Q: What does r2SCAN meta-GGA give for CrTiGe (2 1 0) in #62?
A: The WF is 4.6 eV.

Q: What does r2SCAN meta-GGA give for Ni4CaSi4 (1 3 0) in #87 (spin-restricted)?
A: The WF is 4.2 eV.

Task: estimate the r2SCAN meta-GGA result for WHfO4 (1 0 0) in #14.
Answer: WF 4.3 eV

Task: estimate the r2SCAN meta-GGA result for the (110) surface of SrPtH3 in Pm-3m.
Answer: WF 3.1 eV

Task: estimate the r2SCAN meta-GGA result for Ni2CoMn3 (1 3 -1) in #12.
Answer: WF 4.5 eV

Q: What does r2SCAN meta-GGA give for GaNi3Mn2 (0001) in #164?
A: The WF is 4.8 eV.

Q: What does DFT (PBEsol) give for the (011) surface of Ni3Ga2As in Pnma (no spin)?
A: The WF is 4.8 eV.

Q: What does r2SCAN meta-GGA give for Ni13Ca7 (1 0 0) in #63?
A: The WF is 3.0 eV.

Q: What does r2SCAN meta-GGA give for Ti2P (2 1 0) in #58?
A: The WF is 4.1 eV.

Q: What does r2SCAN meta-GGA give for V2TiN3 (1 3 0) in #71?
A: The WF is 3.2 eV.

Q: What does r2SCAN meta-GGA give for the (10-2) surface of V8WGe in P2/m?
A: The WF is 4.2 eV.

Q: What does r2SCAN meta-GGA give for Ru3VHf2 (11-20) in #164?
A: The WF is 4.3 eV.

Task: estimate the r2SCAN meta-GGA result for PtTe (0001) in #166.
Answer: WF 4.7 eV

Task: estimate the r2SCAN meta-GGA result for RhCo2 (1 0 1) in #62.
Answer: WF 4.7 eV

Q: What does r2SCAN+rVV10 give for half-Heusler SnInLi (3 1 0)?
A: The WF is 4.1 eV.

Q: What does r2SCAN meta-GGA give for VCr2MnTe6 (11-20) in #163?
A: The WF is 5.2 eV.

Task: estimate the r2SCAN meta-GGA result for InMg (1 3 0) in #88.
Answer: WF 4.0 eV

Q: What does r2SCAN meta-GGA give for the (112) surface of η-Mn3N2 in I4/mmm?
A: The WF is 3.9 eV.

Q: What does r2SCAN meta-GGA give for the (10-10) surface of CrRu3 in P63/mmc?
A: The WF is 4.6 eV.

Task: estimate the DFT (PBEsol) result for AlCu (2 0 1) in #198.
Answer: WF 4.5 eV

Task: estimate the r2SCAN meta-GGA result for GaNi2Mn2As (1 0 1) in #11.
Answer: WF 4.4 eV

Q: What does r2SCAN meta-GGA give for the (103) surface of Ti3W5Ru2 in P4/mmm?
A: The WF is 4.1 eV.

Task: estimate the r2SCAN meta-GGA result for the (30-1) surface of Fe6SiB in P21/m.
Answer: WF 4.5 eV

Task: estimate the r2SCAN meta-GGA result for Sn4Ba3Ge2 (2 0 -1) in #12.
Answer: WF 3.4 eV

Task: estimate the r2SCAN meta-GGA result for the (110) surface of Fe2VGa in Fm-3m.
Answer: WF 4.7 eV

Q: What does r2SCAN meta-GGA give for MnZr4Si (2 1 1) in #124?
A: The WF is 3.9 eV.

Task: estimate the r2SCAN meta-GGA result for the (101) surface of MnCoB in Pnma.
Answer: WF 4.2 eV

Task: estimate the DFT (PBEsol) result for Sn2InV9 (12-32) in #165.
Answer: WF 4.3 eV

Q: What does r2SCAN meta-GGA give for Ir2FeMg (2 1 0) in #225?
A: The WF is 4.2 eV.

Task: estimate the r2SCAN meta-GGA result for BeCoMn2 (2 2 1) in #136.
Answer: WF 4.6 eV

Task: estimate the r2SCAN meta-GGA result for the (0001) surface of Cr2Te3 in P-31c.
Answer: WF 4.7 eV

Task: estimate the DFT (PBEsol) result for Fe2YB2 (1 0 3) in #139.
Answer: WF 3.8 eV